DFT results

crystal	space group	system	method	remark	result	experimental value
a-SiO$_{2}$ with OH:Si = 1:6 (Si$_{36}$O$_{75}$H$_{6}$ cell)	-	reaction Si-OH + HF → Si-F + H2O of one molecule with one Si-OH bond, at one 1.61 Å bond picked as typical, with the attacked Si bonded to 4 O, and the leaving O to 1 H and 1 Si at an angle of 119° to the bond	r²SCAN+rVV10	this method missed its lab check on reaction energies; the glass is a bond-switching model	energy of reaction (referenced to the free gas and pristine glass, with the byproduct desorbed to the gas phase, negative when favorable) -0.28 eV	-
free-standing Hf$_{0.5}$Zr$_{0.5}$O$_{2}$ slab (parent phase: polar orthorhombic Pca21, orientation: (010), cation layers: 8)	-	polar axis c, Hf and Zr in alternate planes, with 2 × (O replaced by 2 F) on each face per 27 Å² cell	r²SCAN+rVV10	not checked against measurements; the k-mesh can miss a band edge	electron affinity from the bulk CBM, averaged over both surfaces 3.24 eV	-
clean Ru(0001) surface	-	reaction CoCp(CO)2 → Co(C5H5)(CO)* + CO* (CoCp(CO)2 = dicarbonyl(cyclopentadienyl)cobalt) at a full inhibitor layer of aniline (bound by aniline → C6H6N* + ½ H2; 1.9 per nm²), 1.57 nm² cell	optB88-vdW//r²SCAN+rVV10	not checked against measurements	reaction energy with the products still adsorbed, referenced to the separated reactants -3.23 eV	-
silanol-terminated SiO$_{2}$ (α-cristobalite, (101) face) with 4.9 single ≡Si–OH sites per nm²	-	O atom (in a molecule with no bond to the surface; bonded to C; accepting 2 H bonds from O) of intact adsorbed CF3COOH, coverage 0.61 per nm²	HSE06 ΔSCF on r²SCAN+rVV10 geometries	its lab check passed, but had no case like this	O 1s core-level binding energy (CLBE, from the surface's pre-adsorption vacuum level, aligned to one measured peak) 538.90 eV; O 1s core-level shift with respect to the substrate line 0.95 eV	-
PtAl2	Fm-3m	(221) surface, outer planes as cut: Al2/Pt/Al2/Pt at depths of 0.0/0.5/1.0/1.5 Å	rev-vdW-DF2	not checked against measurements; the surface reconstructs far from this termination	E$_{surf}$ (at mid-range chemical potentials) 1.39 J/m^2; E$_{surf}$ (Al-poor limit) 1.44 J/m^2; E$_{surf}$ (Al-rich limit) 1.33 J/m^2	-
B-O cleavage by aqueous OH⁻ etchant in a BF$_{2}$-OSi(OH)$_{3}$ cluster model of BSG (borosilicate glass)	-	3 further explicit waters, etchant at 1 mol/L, associative path	ωB97M-V/SMD//B3LYP-D4	this method missed its lab check	electronic energy of the pre-reaction complex with respect to the separated reactants -99.3 kJ mol⁻¹; electronic energy of the intermediate (IM, adduct) relative to the separated-reactant asymptote -203.0 kJ mol⁻¹; electronic energy of the post-reaction complex with respect to the separated reactants -196.4 kJ mol⁻¹	-
amorphous indium gallium zinc oxide with an atomic ratio of In:Ga:Zn = 1:1:4	-	Ga atom (bonded to 4 O at 1.79 to 1.91 Å), defect-free, quenched sample 4	HSE06 on r²SCAN geometries	such values missed their lab check; a learned potential made the glass	quadrupole interaction constant C_Q of the ⁷¹Ga nucleus 19.6 MHz	-
180° ferroelectric domain wall parallel to (100) in the polar orthorhombic (Pca2_1) phase of ZrO$_{2}$	-	with the tetragonal pattern kept and the polar layers shifted by half a cell, strained across the polar axis by 0% along a and -1.5% along b	r²SCAN+rVV10	not checked against measurements	calculated E$_{gap}$ (of a single domain, on the supercell's k-mesh) 4.37 eV; calculated E$_{gap}$ (with the walls, on the supercell's k-mesh) 4.39 eV; VBM shift relative to a single domain 0.02 eV; change in conduction band minimum from the single-domain value 0.05 eV	-
solid Zr(C4H9Se)2(C5H5)2 (C4H9Se has SMILES CC(C)(C)[Se-])	-	molecular crystal, space group P41212, 4 formula units per primitive cell	rev-vdW-DF2	this method missed its lab check on differences between like compounds; probably too high, as the crystal has no thermal expansion or disorder	sublimation entropy ΔS$_{sub}$ at 298 K and 1 bar 240 J/(mol K)	-
gas-phase dissociative ionization e⁻ + TaCl2(OMe) → TaCl2 + OCH3⁺ (rearranged) + 2 e⁻	-	-	r²SCAN-D4//ωB97X-D3(BJ)	not checked against measurements; a ground state's spin is unsure	thermodynamic threshold (T = 0 K) 12.36 eV	-
H interstitial in an amorphous In-Zn mixed oxide (In:Zn = 1:1 by moles of metal)	-	162-atom sample no. 3, Fermi level at the conduction band minimum, against ½H2	DFT-HSE06	a learned potential made the glass; not checked against measurements; includes a lasting rearrangement of the glass	formation energy of a hydroxyl with two nearby trapped electrons at the most stable site in charge state -1 0.79 eV	-
monoclinic hafnia	P2$_{1}$/c	Ag$_{Hf}$, net spin 1 μB at charge 0 and 0 μB at charge -1	HSE06 + one-dimensional multiphonon theory	one charge is never the lowest (negative U); the host also self-traps holes; from an extrapolated curve; other routes probably dominate; such values missed their lab check badly, and real capture can be far faster	direct MPE hole capture cross section at 300 K (initial charge -1) 9.4e-15 cm²; direct MPE hole capture cross section at 150 K (initial charge -1) 2.2e-14 cm²; direct MPE hole capture cross section at 450 K (initial charge -1) 5.5e-15 cm²; C$_{p}$ (300 K, direct multiphonon capture, defect charge q = -1 before capture) 6.2e-08 cm³/s; E$_{a}$ of the hole-capture cross-section σ$_{p}$(T) around 300 K (initial charge state q = -1) -0.03 eV	-
a-Al$_{2}$O$_{3}$ slab with 7.2 surface OH per nm²	-	reaction O-[C3H9Si]* + MoCp2H2 → O-MoH(C5H5)2* + [C3H9Si]H (MoCp2H2 = bis(cyclopentadienyl)dihydridomolybdenum) at a full inhibitor layer of (dimethylamino)trimethylsilane (bound by SiMe3(NMe2) + H* → SiC3H9* + C2H7N; 2.7 per nm²), less one molecule per cell,, 1.11 nm² cell	ωB97M-V//r²SCAN+rVV10	not checked against measurements; from a constrained structure, not a true saddle; one patch of a glass that a learned potential made; the slab has a lower form	transition-state energy relative to the separated reactants 2.58 eV; activation energy E$_{a}$ referenced to the adsorbed state 3.57 eV	-
beta-silicon nitride	P6$_{3}$/m	B$_{Si}$-C$_{N}$ complex, charge +1, spin 1/2, on the N site with 3 Si at a mean 1.73 Å, about C1 symmetry, nucleus: Si with 4 N at 1.71 to 1.91 Å, 2.81 Å from the atom with the most spin	PBEsol on HSE06 geometries	-	net unpaired spin inside the atomic Voronoi polyhedron 0.023 electrons	-
HCl attack on a GaCl$_{2}$(H$_{2}$O)-AsH$_{2}$ cluster representing GaAs with Ga–As bond rupture in aqueous medium	-	3 further explicit waters, etchant at 1 mol/L, its parts already together, a path on which the metal first binds the new group	B3LYP-D4/C-PCM	this method missed its lab check; the metal has fewer neighbors than in many solids, so may react far more easily than its film; the metal may hold too few waters; ωB97M-V's barriers on metals are below measured ones	rise in G at 25 °C evaluated between the same two points as the ωB97M-V barrier 41.6 kJ mol⁻¹	-
clean (111) facet of bixbyite-structured In$_{2}$O$_{3}$	-	surface In atom (bonded to 5 O, and to O of the adsorbate; 1.3 Å below the adsorbate-free surface's top heavy atom; one of 2 alike) beside reacted MoO2Cl2 (split into ClMoO2 (on In and O) and Cl (on In)), coverage 0.56 per nm²	PBEsol ΔSCF on r²SCAN+rVV10 geometries	its lab check passed, but had no case like this; other products may be lower	In 3d5/2 core-level shift with respect to the substrate line 0.12 eV	-
isolated system of one neutral nitrogen atom and one neutral iodine atom	-	lowest electronic state found, relative to the separate atoms	scalar-relativistic CCSD(T)	not checked against measurements	interatomic potential at 0.7 Å 268.1 eV; interatomic potential at 0.8 Å 170.0 eV; interatomic potential at 0.9 Å 110.9 eV; interatomic potential at 1 Å 70.02 eV; interatomic potential at 1.1 Å 42.72 eV; interatomic potential at 1.2 Å 25.06 eV	-
gaseous AlCl(NCO)	-	name: chloro(isocyanato)aluminium	binary-encounter-Bethe (BEB) theory on Hartree-Fock orbitals with an ωB97M-V threshold	not checked against measurements	total electron-impact ionization cross section at 10 eV 0.190 Å²; total electron-impact ionization cross section at 12 eV 0.454 Å²; total electron-impact ionization cross section at 15 eV 1.41 Å²; total electron-impact ionization cross section at 20 eV 3.47 Å²; total electron-impact ionization cross section at 30 eV 6.55 Å²; total electron-impact ionization cross section at 50 eV 9.11 Å²	-
the gas-phase dissociative ionization e⁻ + RuF2(NH2) → RuF2 + NH2⁺ + 2 e⁻	-	-	B2GP-PLYP-D3(BJ)//ωB97X-D3(BJ)	not checked against measurements; a ground state's spin is unsure	thermodynamic threshold (T = 0 K) 13.18 eV	-
Si(001)(2×1)-H	-	band of the twist of BH2 bonded to Ge and Si (mixed with the Ge-B stretch of BH2 bonded to Ge and Si; the lower in wavenumber of 2 such; one mode per cell) at the reacting site after the step BH3(g) + H* → BH2* + H2(g) (at a surface Ge atom next to Si), 2.4 nm² cell	r²SCAN+rVV10	the product may have lower forms	proportion of the band due to the named motion 43 %	-
SiF$_{2}$I* -> SiF$_{2}$* + I* on RhSi(011) with the MnP structure, Si-terminated, in the b < a < c setting	-	-	harmonic transition-state theory on rev-vdW-DF2	this method missed its lab check on barriers; the saddle has no imaginary mode on a rigid slab	log10 k$_{fwd}$ (s⁻¹) at 200 °C 12.2; log10 k$_{fwd}$ (s⁻¹) at 300 °C 12.2; log10 k$_{fwd}$ (s⁻¹) at 400 °C 12.2; log10 k$_{b}$ (s⁻¹ per site, unit coverages) at 300 °C 8.1	-
NiSi	Pnma	(102) surface, outer planes as cut: Ni/Si/Ni/Ni at depths of 0.0/0.1/0.6/1.3 Å, axes: 5.2 × 3.4 × 5.6 Å	rev-vdW-DF2	not checked against measurements	E$_{vac}$ − E$_{F}$ 4.61 eV	NiSi (Pnma): work function 4.84 eV
AlCu	C2/m	V$_{Al}$, the 4i Al site whose nearest neighbor is Cu at 2.43 Å, cell with β = 125°	r²SCAN + defect scattering theory	not checked against measurements	orientationally averaged specific residual resistivity (dilute limit) 9.79 μΩ cm per at.%; a-axis residual resistivity per atomic percent in the dilute limit 12.8 μΩ cm per at.%; residual resistivity increase per at.% of defects along [010], dilute limit 7.84 μΩ cm per at.%; out-of-plane (c-axis) residual resistivity per at.%, dilute limit 8.27 μΩ cm per at.%	-
the reaction SiH2I* → SiHI* + H* on Co/Si-terminated CoSi(100)	-	-	optB88-vdW//rev-vdW-DF2	the same calculation in rev-vdW-DF2 missed its lab check; the top lies below the separated reactants or products	activation barrier relative to the adsorbed reactant 0.24 eV	-
gaseous As(SiH3)	-	name: (silyl)arsenic	r²SCAN-D4//ωB97X-D3(BJ)	the singlet is spin-contaminated, so the true gap is probably about twice this	singlet–triplet electronic energy gap (E$_{S}$ − E$_{T}$) 0.29 eV	-
RuCp2 adsorbed on bare TiN(111), ending in Ti	-	coverage 1.08 per nm², reacted: split into RuC10H8 (on Ti) and 2 × H (on Ti), 2 Ru-C and 2 C-H bonds opened	r²SCAN+rVV10	this method missed its lab check; the slab's magnetism is unchecked; the slab's magnetism is probably much exaggerated; other products may be lower	energy change on reactive adsorption of the gas-phase molecule (negative if exothermic) -7.01 eV	-
homogeneous gas reaction in which SiCl$_{4}$ and SiH(CH$_{3}$)$_{3}$ swap ligands to yield SiHCl$_{3}$ and SiCl(CH$_{3}$)$_{3}$	-	-	PW6B95-D3(BJ)//ωB97X-D3(BJ)	not checked against measurements	ΔH$_{r}$(T = 298 K) -27.1 kJ mol⁻¹	-
Nb in place of one Ir atom 2.2 Å below the Ir(111) surface	-	-	r²SCAN+rVV10 on rescaled rev-vdW-DF2 geometries	the same calculation in rev-vdW-DF2 missed its lab check on pure metals	substitution energy of Nb for Ir relative to bulk Nb and bulk Ir -2.91 eV; impurity segregation energy, E(this site) − E(same site type 4.4 Å deep) -0.68 eV	-
Ta(CH$_{2}$)(CH$_{3}$)$_{2}$Cl$_{2}$ on Al-terminated Al$_{3}$Ta(110)	-	-	rev-vdW-DF2	-	sum of net atomic Bader charges over the adsorbate -1.95 e; ΔΦ$_{ads}$ at an area of 1.4 nm² per adsorbate 0.38 eV; highest harmonic vibrational frequency of the adsorbate 3030 cm^-1	-
gaseous C2F5Br	-	name: bromopentafluoroethane	binary-encounter-Bethe (BEB) theory on Hartree-Fock orbitals with an ωB97M-V threshold	not checked against measurements	total electron-impact ionization cross section at 100 eV 10.5 Å²; total electron-impact ionization cross section at 200 eV 9.42 Å²; total electron-impact ionization cross section at 500 eV 6.13 Å²; total electron-impact ionization cross section at 1000 eV 3.88 Å²	-
clean Mo(110) surface	-	reaction MoO2Cl2 → MoO2Cl* + Cl* at a full inhibitor layer of diethyl sulfide (bound by Et2S → C2H5S* + C2H5*; 2.6 per nm²), less one molecule per cell,, 1.54 nm² cell	optB88-vdW//r²SCAN+rVV10	not checked against measurements; the reference layer relaxed to a lower form	reaction energy with the products still adsorbed, referenced to the separated reactants -4.57 eV	-
surface reaction SiFI(ads) → SiI(ads) + F(ads) on C49-TiSi$_{2}$(021) with Si termination (lattice parameters a < c < b)	-	-	rev-vdW-DF2	this method missed its lab check	activation barrier relative to the adsorbed reactant 0.78 eV	-